We ran r2SCAN on melt-quenched amorphous Ge–Si–Te–S (20 at.% Ge, 12 at.% Si, 30 at.% Te and 38 at.% S) (remark: a learned potential made the glass) and found that its static dielectric constant is 11.4.
We ran r2SCAN with HSE06's shift on melt-quenched amorphous Al-B-O-N (cation ratio Al:B = 76:24, N/(N+O) = 0.24) (remark: a learned potential made the glass) and found that its computed Tauc gap is 5.18 eV and its refractive index at 633 nm is 1.755.
We ran r2SCAN on melt-quenched amorphous Si-B-Al-O-N (cation ratio Si:B:Al = 80:12:8, N/(N+O) = 0.78) (remark: a learned potential made the glass) and found that its static dielectric constant is 7.92.
When amorphous Al63Sr21K16 oxide is calculated with r2SCAN with HSE06's shift (remark: a learned potential made the glass), the computed Tauc gap is 5.01 eV and the refractive index at 633 nm is 1.633.